Ti2V2Al intermetallic (space group C2/m, no. 12) by r2SCAN → principal EFG component Vzz at the Ti site 1.90 ×10²¹ V/m², EFG asymmetry parameter η at the Ti site 0.46, modulus of the titanium nuclear quadrupole coupling e²Qq/h 11.3 MHz, Ti NQR frequency ν_NQR (highest line) 2.38 MHz, principal EFG component Vzz at the V site 2.50 ×10²¹ V/m², EFG asymmetry parameter η at the V site 0.03
YbPdPb intermetallic (space group P-62m, no. 189) by r2SCAN → density of states at the Fermi energy 1.00 per eV per atom